Simulation summary

Within ωB97X-D3(BJ), the encounter complex of AlH(CH$_{3}$)$_{2}$ and HN(CH$_{3}$)$_{2}$ in the gas-phase protolysis yielding Al(N(CH$_{3}$)$_{2}$)(CH$_{3}$)$_{2}$ and H$_{2}$ (singlet) is found to have an internuclear distance R(H–H) of the bond created by the reaction of 2.81 Å and a H–H Mayer bond order (bond formed in the reaction) of 0.00.